Simulation summary

Compound & Symmetry & Case & Method & Remark & Result \\
\hline
orthorhombic AlGaZnO₄ & Imma & neutral Zn vacancy (VZn), Zn-rich conditions & DFT (r2SCAN) & - & unrelaxed defect formation energy 7.68 eV; change in total magnetic moment 2 μB \\
tetragonal Sr₅Sb₃F & I4/mcm & (101) face, half a plane of Sr termination above Sb & r²SCAN+rVV10 & - & energy separation of unfilled surface states below the conduction-band bottom 0.31 eV; azimuthally averaged tensile surface stress 0.3 N/m \\
orthorhombic SmBS₃ & Pna2₁ & (010) face, S termination above S, from the bulk band edges & hybrid DFT (HSE06) & 4f levels left out & ionization energy 6.86 eV \\
orthorhombic AuCsTe & Pmma & (012) face, Te termination above Cs & r²SCAN+rVV10 & - & occupied surface-state energy relative to the VBM 0.12 eV; azimuthally averaged tensile surface stress 0.1 N/m \\
rhombohedral SrB₂S₄ & R3̄ & (0001) face, Sr termination above 3 S, from the bulk band edges & DFT (r2SCAN) & - & electron affinity χ 3.99 eV \\
monoclinic SrP₃ & C2/m & H at an interstitial site (Hᵢ), Δμ at the growth limit of lowest defect ΔHf & r²SCAN with HSE06 band edges & further charges may be stable & E_form at the VBM (q = +1) 0.89 eV; E_form at the VBM (q = -1) 2.67 eV \\
ilmenite-type zinc metastannate & - & Sb substituting for Sn (SbSn) & DD-RSH-CAM & - & trap level Et − Ev (+1/0) 4.62 eV; trap depth Ec − Et (+1/0) 0.02 eV \\
monoclinic scandium dioxide & C2/m & Cl substituting for O (ClO), on the 4i (0.4, 0, 0.55) site & r²SCAN with HSE06 band edges & - & number of unpaired electrons (q = +1) 0.00; number of unpaired electrons (q = 0) 1; number of unpaired electrons (q = -1) 0.00 \\